## Pb2 Pd1 (101) (I4/mcm), 4.4 Å thick film
DFT-LDA results
γ_surf: 0.79 J/m2

## CoAgSi4 (R-3m), (11-20) surface, 3.8 Å film
GGA-PBE results
remark: doubtful: it includes the strain energy of another functional's geometry
γ_surf: 1.07 J/m2

## rutile GeO2 (P42/mnm), (101) surface, 9.6 Å film
rigid-ion Morse (force field) results
γ_surf: 2.14 J/m2

## KSbO3 (R-3), (10-11) surface, 9.1 Å film
SevenNet-l3i5+D3(BJ) (machine-learned potential) results
γ_surf: 0.89 J/m2